DFT results

* Ga1 Mn6 Sn1 (#187), spins alternating (0001) planes: PBEsol atomic volume 12.6 Å³ per atom
* TiWCP (R3m): PET-MAD-S 1.6 (machine-learned potential) arithmetic mean of the Voigt and Reuss shear moduli 111.2 GPa, aggregate Young's modulus Y (VRH) 283.7 GPa, single-crystal elastic constant C11 350.7 GPa, single-crystal elastic constant C12 136.2 GPa, single-crystal elastic constant C13 143.6 GPa, single-crystal elastic constant C33 344.5 GPa